DFT results

When Ir4In4AlB (space group C2/m) is calculated with r2SCAN meta-GGA, the mean B–neighbor distance (4 nearest neighbors) is 2.099 Å and the mean Al–neighbor distance (4 nearest neighbors) is 2.479 Å.